First-principles data

formula & space group & case & theory & remark & result \\
\hline
Cu(111) with an adatom & - & reaction Cu* + 2 HCl(g) + 2 NH3(g) → CuCl2(NH3)2(g) + H2(g) at the added Cu atom (originally bonded to 3 Cu), 1.37 nm² cell & RPBE//r2SCAN+rVV10 & not checked against measurements & overall reaction energy per atom removed -1.22 eV \\
fragmentation of surface-bound SiH$_{2}$OCH(CH$_{2}$N(CH$_{3}$)$_{2}$)(CH$_{3}$) into SiH$_{2}$ and 1-dimethylamino-2-propanolate (dmap) adsorbates on NiSi$_{2}$(111) with silicon termination & - & dmap: 1-dimethylamino-2-propoxide & RPBE//rev-vdW-DF2 & - & activation barrier from the adsorbed reactant 0.40 eV \\
aqueous oxidation of the Si-Si bond of Si(SiH3)(PH2)(OH)-SiH3 (a cluster model of silicon with phosphorus) by peracetic acid & - & 3 more waters included explicitly, 1 mol dm⁻³ etchant, oxidation proceeds stepwise & PBE0-D3(BJ)/SMD//B3LYP-D4 & this method missed its lab check & Gibbs energy of the reactant complex relative to the separated reactants (25 °C) 15.5 kJ/mol; Gibbs energy of the first transition state relative to the separated reactants (Si-O forms and H transfer, 25 °C) 75.1 kJ/mol; Gibbs energy of the intermediate relative to the separated reactants (adduct, 25 °C) 69.3 kJ/mol; Gibbs energy of the second transition state relative to the separated reactants (Si-O forms, Si-Si breaks and O-O breaks, 25 °C) 78.0 kJ/mol; Gibbs energy of the product complex relative to the separated reactants (25 °C) -483.1 kJ/mol \\
bare Ir(111) & - & ordered monolayer of the carboxylic acid C19H38O2 (R-COOH → RCOO* + ½ H2, R = octadecyl), 3.93 molecules per nm², 1 per cell & rev-vdW-DF2 & not checked against measurements & work function of the uncoated surface 5.78 eV \\
beta-silicon nitride & - & S-on-N substitution (S$_\text{N}$), charge -2, spin 1/2, on the N site with 3 Si at a mean 1.74 Å, about C1 symmetry, nucleus: Si with 3 N at 1.80 to 1.87 Å, 1 S at 2.22 Å and 1 Si at 2.44 Å, 2.87 Å from the atom with the most spin & r2SCAN on HSE06 geometries & this charge is never the stable one; the isotropic part lacks core polarization & isotropic ²⁹Si hyperfine coupling a -70.8 MHz; axial ²⁹Si hyperfine coupling b (A∥ = a + 2b) -11.1 MHz \\
gas-phase reaction TiCl3(OMe) → TiHCl3 + HCHO & - & - & transition-state theory on ωB97M-V//PBE0-D3(BJ) & not checked against measurements; the saddle lies below the separated products & log10 of the high-pressure rate constant in s⁻¹ (200 °C) -15.1; log10 of the high-pressure rate constant in s⁻¹ (300 °C) -10.0; log10 of the high-pressure rate constant in s⁻¹ (400 °C) -6.4 \\
aqueous-phase ligand substitution step [Pt(NH$_{3}$)(H$_{2}$O)$_{3}$]²⁺ + NH$_{3}$ ⇄ [Pt(NH$_{3}$)$_{2}$(H$_{2}$O)$_{2}$]²⁺ + H$_{2}$O & - & - & ωB97M-V/SMD//B3LYP-D4 with 12 explicit outer waters plus a DLPNO-CCSD(T) correction found without them & the same calculation in ωB97M-V/SMD missed its lab check; the method's mean absolute error on like measurements is 2.3 log units & log10 of the binding constant at 25 °C 13.3 \\
hexagonal wurtzite ZnO(0001) surface hydroxylated with 5.6 bridge-bonded OH per nm² & - & reaction O-H* + Sn(OMe)4 → O-Sn(OMe)3* + MeOH (first ligand exchange), 1.08 nm² slab cell & transition-state theory on rev-vdW-DF2//r2SCAN+rVV10 & r2SCAN+rVV10 missed its lab check on barriers; other bonds change too; the polar slab has an unscreened field; the products lie above the transition state & log10 of the rate constant of crossing the barrier in s⁻¹ (from the adsorbed state, 100 °C) 6.4; log10 of the rate constant of crossing the barrier in s⁻¹ (from the adsorbed state, 200 °C) 7.9; log10 of the rate constant of crossing the barrier in s⁻¹ (from the adsorbed state, 300 °C) 8.9; log10 of the rate constant of crossing the barrier in s⁻¹ (from the adsorbed state, 400 °C) 9.7 \\
clean Si(001) 2×1 surface terminated by two atomic layers of Ge & - & reaction GeH4(g) → GeH3* + H* (dissociative adsorption) at the two atoms of one dimer (bare Ge and bare Ge), 2.36 nm² slab cell & transition-state theory on r2SCAN+rVV10 & this method missed its lab check on barriers & log10 of the rate constant of crossing the barrier in s⁻¹ (from the adsorbed state, 800 °C) 9.1; log10 of the rate constant of crossing the barrier in s⁻¹ (from the adsorbed state, 1000 °C) 9.6 \\
lanthanum monoiodide & P6$_{3}$/mmc & structure optimized with r2SCAN & r2SCAN meta-GGA & the structure isn't fully relaxed; without dispersion, so weakly bound layers or chains may lie too far apart & product ρλ of resistivity and mean free path (constant mean free path, along a) 26.1 ×10⁻¹⁶ Ω m²; product ρλ of resistivity and mean free path (constant mean free path, along c) 92.1 ×10⁻¹⁶ Ω m²; product ρλ of resistivity and mean free path (constant mean free path, from the conductivity's mean over directions) 34.3 ×10⁻¹⁶ Ω m² \\
chromium–gold neutral-atom pair in isolation & - & lowest electronic state found, interaction energy divided by the bare nuclear Coulomb repulsion & scalar-relativistic r2SCAN & not checked against measurements & screening function (1.3 Å apart) 0.00195; screening function (1.4 Å apart) 0.00134; screening function (1.5 Å apart) 0.000886; screening function (1.6 Å apart) 0.000561; screening function (1.8 Å apart) 0.000158; screening function (2 Å apart) -5.12e-05 \\
sinoite (disilicon dinitride oxide) & - & Fe-on-Si substitution (Fe$_\text{Si}$), charge 0, spin 2, about C1 symmetry, nucleus: N with 2 Si at 1.73 Å and 1 Fe at 1.81 Å, 1.81 Å from the atom with the most spin & r2SCAN on HSE06 geometries & - & net spin on the atom (in its Voronoi cell) 0.069 electrons \\
CO adsorbate on a substrate-free WS$_{2}$ monolayer & - & associative (non-dissociative) adsorption at 0.72 nm⁻² & r2SCAN+rVV10 & - & net Bader charge on the adsorbate -0.01 e; vacuum level shift on adsorption -0.01 eV \\
otherwise H-covered Si(001)-2×1, with its top layer of Ge & - & band of the twist of BH2 bonded to two Ge (mixed with the wag of H bonded to B and Ge; one mode per cell) at the reacting site after the step B2H6(g) → BH3* + BH3(g) (at the two atoms of one dimer (bare Ge and bare Ge)), lateral cell size 2.4 nm² & r2SCAN+rVV10 & not checked against measurements; this method's intensities are noisy on Si and Ge, and weak ones by twofold or more; the product may have lower forms & infrared intensity (per cell, field normal to the surface) 0.0 km/mol \\
hydroxylated (0001) surface of hexagonal La$_{2}$O$_{3}$ with 10.0 OH groups per nm² & - & reaction O-Hf(NEtMe)3* + H2O → O-Hf(NEtMe)2(OH)* + HNEtMe (co-reactant's ligand exchange; following O-H* + Hf(NEtMe)4 → O-Hf(NEtMe)3* + HNEtMe; the grafted Hf is bonded to one O and one OH of the surface), 1.20 nm² slab cell & r2SCAN+rVV10 & - & H-N distance at the transition state (a bond that the reaction forms) 1.39 Å; Hf-O distance at the transition state (a bond that the reaction forms) 2.91 Å; O-H distance at the transition state (a bond that the reaction breaks) 1.15 Å; Hf-N distance at the transition state (a bond that the reaction breaks) 2.24 Å; lower bound on the transition state's imaginary frequency 517 cm-1 \\
ZrO$_{2}$ + 12.5 at.% Al (cation basis), orthorhombic Pbca, antipolar, with 3.12% of O sites empty to balance the dopant charge & - & cell and ions relaxed to zero stress, single Zr$_{28}$Al$_{4}$O$_{62}$ SQS cell & r2SCAN+rVV10 & - & volume per cation site 32.87 Å³ \\